Computed values

Calculations on Al₃NiPtRu [P4mm] with r2SCAN yield a c-axis resistivity scaling figure of merit (ρ0λ) of 32.68 10⁻¹⁶ Ω m².

With PBEsol, we obtain for Cu₂MgPd₃ [P3̄m1] (keeping the Pd₃AgCu₂ lattice) a c-axis resistivity scaling figure of merit (ρ0λ) of 12.52 10⁻¹⁶ Ω m².